First-principles data

Calculations on the gas-phase dissociation AlMe2(NiPr2) → AlMe2 + NiPr2 with PBE0-D3(BJ)//ωB97X-D3(BJ) (remark: not checked against measurements) yield a bond dissociation energy at 0 K of 3.76 eV.

With r2SCAN, we obtain for the CTB on (111) in AlSb in #216 (rotation twin, 3% compression along the plane normal, enthalpy at that constant normal stress) (remark: not checked against measurements) a planar fault energy of 19.7 mJ/m².

Calculations on a surface Co atom (bonded to 9 Co, and to Al of the adsorbate; level with the adsorbate-free surface's top heavy atom; one of 3 alike) beside reacted AlMe2Cl (split into CH3Al (on Co), CH3 (on Co) and Cl (on Co)) on uncovered (0001) face of cobalt (coverage = 1.19/nm2) with r2SCAN ΔSCF on r2SCAN+rVV10 geometries (remark: its lab check passed, but had no case like this; other products may be lower; about the mean of a spin-split line) yield a Co 2p3/2 core-level shift with respect to the substrate line of -0.04 eV, a Co 2p3/2 XPS shift due to initial-state effects, measured from the substrate's own peak of -0.10 eV and a Co 2p3/2 final-state shift vs. the substrate line of 0.06 eV.

Calculations on a nitrogen substitutional on oxygen (N_O) in ZnGaInO4 in #10 (cation-ordered structure, O site coordinated by 2 Ga + 2 Zn, average distance 1.99 Å, total magnetic moment 1 μB for q = +2 and 2 μB for q = +1, metastable configuration for q = +1) with r2SCAN (remark: one charge is never the lowest (negative U); a lower electronic state was found; one charge would lose its carrier to a band; from an extrapolated curve; such values missed their lab check) yield an E(q = +1, Req of q = +2) − E(q = +1, Req of q = +1) of 0.61 eV and a HR factor, q = +1, starting at the q = +2 geometry of 30.

With PBEsol, we obtain for the band of the symmetric Mo-O stretch of O bonded to Mo and Zr (mixed with the skeletal bend at Zr bonded to seven O; one mode per cell) at the reacting site after the step O-H* + MoO2Cl2 → O-MoO2Cl* + HCl on hydroxyl-covered monoclinic ZrO2(-111) with 4.5 bridged OH groups per nm² (slab model with a cell area of 1.3 nm²) (remark: such values missed their lab check in r2SCAN+rVV10; the product may have lower forms) a vibrational frequency in the harmonic approximation of 863 cm⁻¹.

Calculations on the reaction Al(CH3)(Cp)* → Al(Cp)* + CH3* on Al-terminated Al3Ta(110) with RPBE//rev-vdW-DF2 (remark: this method puts whole depositions too far uphill) yield a ΔE_rxn (species adsorbed separately) of 0.10 eV.

Calculations on gaseous FeF2 (name: iron difluoride) with binary-encounter-Bethe (BEB) theory on Hartree-Fock orbitals with an ωB97M-V threshold (remark: not checked against measurements; Hartree-Fock's electronic state may differ from DFT's) yield a total electron impact ionisation cross-section at 12 eV of 0.0116 Å², a total electron impact ionisation cross-section at 15 eV of 0.0573 Å², a total electron impact ionisation cross-section at 20 eV of 0.707 Å², a total electron impact ionisation cross-section at 30 eV of 2.17 Å², a total electron impact ionisation cross-section at 50 eV of 3.76 Å² and a total electron impact ionisation cross-section at 70 eV of 4.46 Å².

With r2SCAN+rVV10//rev-vdW-DF2, we obtain for the reaction MoCl4* + AlH3* → AlH3Cl* + MoCl3* on Mo(110) (remark: this method puts whole depositions too far uphill; a bond is so stretched that an adsorbate may be little more than its pieces) a ΔE_rxn (species adsorbed separately) of 0.74 eV.

Calculations on gaseous Ru(Me-amd)(CO)2 (name: dicarbonyl(N,N'-dimethylacetamidinato)ruthenium) with ωB97X-D3(BJ) yield a ZPE of 4.050 eV.

With transition-state theory on optB88-vdW//r2SCAN+rVV10, we obtain for the reaction O-H* + MoO2(acac)2 → O-MoO(OH)(acac)2* (MoO2(acac)2 = bis(acetylacetonato)dioxomolybdenum) on amorphous Ta2O5 with 4.7×10¹⁴ OH/cm² (at a gas pressure of 10 Pa, in a 1.27 nm² simulation cell) (remark: r2SCAN+rVV10 missed its lab check on sticking probabilities; one patch of a glass that a learned potential made; the product can fall back, so it assumes a further step that takes 1 s; the slab has a lower form; with estimated vibrations) a log₁₀ of the net reaction rate per surface site (s⁻¹) at 150 °C, side reactions ignored of -11.6, a log₁₀ of the net reaction rate per surface site (s⁻¹) at 250 °C, side reactions ignored of -9.5, a log₁₀ of the net reaction rate per surface site (s⁻¹) at 350 °C, side reactions ignored of -9.5 and a log₁₀ of the net reaction rate per surface site (s⁻¹) at 450 °C, side reactions ignored of -10.7.

Calculations on a manganese substitutional on silicon (Mn_Si) in 4H-SiC (at a hexagonal (h) Si lattice site, total spin moment 4 μB in the -1 charge state and 5 μB in the -2 charge state) with r2SCAN (remark: such values missed their lab check) yield a PL FWHM (0 K, hole capture, initial charge -2) of 0.36 eV.

With r2SCAN, we obtain for a gallium interstitial (Ga_i) in wurtzite GaN (most stable geometry for each charge state) (remark: not checked against measurements) a relaxation volume for q = +2, EF at the VBM of 18.7 Å3, a relaxation volume at charge +2, Fermi level at the bottom of the conduction band of 30.1 Å3, a biaxial strain coefficient of the formation energy ((001) plane, tensile strain positive) in charge state +2, Fermi energy at the valence-band maximum of -335 meV/% and a strain sensitivity of the charged-state formation energy at the VBM, q = +2, uniaxial tensile stress along [100], signed per unit tensile strain of -113 meV/%.

With r2SCAN+rVV10, we obtain for the etch step (*Si)Si(OH)3 + HF(g) → *SiH + SiF(OH)3(g) (HF breaking the last Si-Si back bond) on Si(111), with one H on each top Si atom (1.15 nm² cell) a change in outward dipole moment per cell from the initial surface to the transition state of -0.15 e Å, a Hirshfeld partial charge on the reacting fluorine in the transition state of -0.21 e, a Hirshfeld partial charge on the reacting hydrogen in the transition state of 0.02 e and an outward dipole difference per cell, μ_final − μ_initial, between the surfaces after and before the step, with any gaseous product desorbed of -0.03 e Å.

With HSE06, we obtain for tetragonal (P42/nmc) Hf0.5Zr0.5O2 co-doped with 9.38 at.% Y and 9.38 at.% P (cation basis) (zero stress, one Hf13Zr13Y3P3O64 special quasirandom structure (SQS)) (remark: not checked against measurements; the tetragonal cell is distorted, and is tetragonal only on average) a direction-averaged optical permittivity of 4.30.

Calculations on the intermediate of the Al(OH)2(H2O)-NHAl(OH)2(H2O) + HF reaction (AlN cluster model, Al–N cleavage, in water) (3 further explicit waters, etchant at 1 mol/L, a path on which the metal first binds the new group; at this point: with the bond whole and a new group other than water on the metal) with B3LYP-D4/C-PCM yield an Al–N distance to the leaving group of 1.914 Å, an Al-F bond length (entering group) of 1.715 Å and a ∠(new bond, bond to LG) of 106 deg.

With LDA, we obtain for GaN (wurtzite), Y content 16.7% of cation sites (Ga40Y8N48 SQS (one configuration), (0001) film strained biaxially by -3%, homogeneous +P to -P or reverse switching through the layered hexagonal structure) (remark: the same calculation in r2SCAN+rVV10 missed its lab check; real films switch at far lower fields) an intrinsic coercive field from max. dE/dP along the path, forward switching of 53.7 MV/cm and a homogeneous-switching coercive field from the path's steepest slope, backward of 52.0 MV/cm.

With r2SCAN+rVV10, we obtain for a vacuum-separated Hf0.5Zr0.5O2 (100) slab containing 6 cation planes and constructed from the non-centrosymmetric orthorhombic structure (space group Pca2_1) (polarization along the c axis, alternating Hf/Zr layers, coverage of 4 H2O per 26 Å² on each surface) (remark: not checked against measurements) an avg. bond length (cation layer no. 1 from the +P surface) of 2.136 Å, an avg. bond length (cation layer no. 2 from the +P surface) of 2.140 Å, an avg. bond length (cation layer no. 3 from the +P surface) of 2.140 Å, an avg. bond length (cation layer no. 4 from the +P surface) of 2.140 Å, an avg. bond length (cation layer no. 5 from the +P surface) of 2.140 Å and an avg. bond length (cation layer no. 6 from the +P surface) of 2.136 Å.

With r2SCAN+rVV10//rev-vdW-DF2, we obtain for cyclo-CH2CH2CH2CHCH_ads at the Al/Rh-terminated RhAl(110) surface (remark: the same calculation in rev-vdW-DF2 missed its lab check on binding energies) a ΔG_ads (harmonic approximation, 200 °C, 10 Pa) of -0.05 eV, a ΔG_ads (harmonic approximation, 300 °C, 10 Pa) of 0.22 eV and a ΔG_ads (harmonic approximation, 400 °C, 10 Pa) of 0.49 eV.

With DD-PBE0, we obtain for one H atom captured in an O vacancy in a-InGaZnO_x (In:Ga:Zn = 1:1:2) (mean over sites, EF = E_CBM, vs. ½O2 and ½H2) (remark: a learned potential made the glass; not checked against measurements; some of its traps are shallow in r2SCAN, and may ionise in a larger cell) a charged-state formation energy (q = -1) of 3.96 eV.

With HSE06 (partly with r2SCAN force constants) + T-matrix and Boltzmann transport, we obtain for a hydrogen substitutional on phosphorus (H_P) in zinc-blende InP in #216 (neutral, off-site H, vacancy–interstitial-like, defect concentration 1×10²⁰ cm⁻³, 300 K, RTA) (remark: the same calculation in r2SCAN missed its lab check) a frequency up to which the spectral thermal conductivity integrates to 50% of κ_lat of 0.77 THz and a phonon mean free path at 50% cumulative thermal conductivity of 820 nm.

With RPBE//rev-vdW-DF2, we obtain for the decomposition of surface-bound N2H4 to surface-bound NH2NH and H on Rh(211) with 9.4 coadsorbed NH per nm² (periodic surface cell of 1.07 square nanometres) (remark: the surface itself rearranges) an activation energy from the adsorbed reactant of 1.20 eV, an activation barrier for the back reaction starting from separately adsorbed products of 1.09 eV, a saddle-point energy with respect to the gaseous reactant of 1.17 eV and a transition-state energy relative to that on the clean surface, both referenced to the gas phase of 1.25 eV.

With RPBE on rescaled rev-vdW-DF2 geometries, we obtain for P in place of one Ni atom 3.3 Å below the Ni/Si-terminated NiSi(010) surface (axes b < a < c) (remark: the same calculation in rev-vdW-DF2 missed its lab check on pure metals) a reaction energy for substituting P for Ni, consuming PH3(g) and releasing 3/2 H2(g) and ferromagnetic Ni(s) of 2.84 eV and a segregation energy relative to the equivalent site 5.0 Å below the surface (negative if this site is favored) of -0.15 eV.

Calculations on polar orthorhombic (Pca21) Hf0.5Zr0.5O2 with Sc on 6.25% of the cation sites, compensating vacancies on 1.56% of the O sites and uncompensated vacancies on 3.12% of the O sites (stress-free, one quasi-random Hf15Zr15Sc2O61 cell, uniform polarization reversal through the tetragonal structure) with r2SCAN+rVV10 yield a volume per cation site at the transition state of 33.37 Å3 and a calculated band gap (at the transition state) of 1.41 eV.

Calculations on a silver substitutional on germanium (Ag_Ge) in zinc-blende GeSi with r2SCAN with HSE06 band edges (remark: less sure for a partly filled d or f shell) yield a charge-state transition level (0/−) referenced to the VBM of 0.59 eV and a charge-state transition level (0/−) under the CBM of 0.50 eV.